{"formula": "Hf₃Fe₂In₃", "sg": "P6̄2m", "xc": "DFT (r2SCAN)", "In 5p orbital occupancy per atom": 2.3, "centre of gravity of the occupied In 5p states with respect to the Fermi energy [eV]": -3.14}
{"formula": "La₁₁Ni₄Sn₆", "sg": "C2/m", "xc": "DFT (r2SCAN)", "Sn 5s orbital occupancy per atom": 1.4, "centre of gravity of the occupied Sn 5s states with respect to the Fermi energy [eV]": -7.05, "Sn 5p orbital occupancy per atom": 3.0, "centre of gravity of the occupied Sn 5p states with respect to the Fermi energy [eV]": -1.63}
{"formula": "Cs₄Re₆(CN)₄S₉", "sg": "P1̄", "xc": "r2SCAN+rVV10", "Cs 5p orbital occupancy per atom": 6.0, "mean energy of the filled cesium 5p states measured from the valence band edge [eV]": -8.27, "Re 5d orbital occupancy per atom": 5.5, "mean energy of the filled rhenium 5d states measured from the valence band edge [eV]": -3.65, "C 2p orbital occupancy per atom": 2.6, "mean energy of the filled carbon 2p states measured from the valence band edge [eV]": -4.75}
{"formula": "FePd₆Ga", "sg": "P4/mmm", "xc": "DFT (r2SCAN)", "Ga 4p orbital occupancy per atom": 2.0, "centre of gravity of the occupied Ga 4p states with respect to the Fermi energy [eV]": -3.90}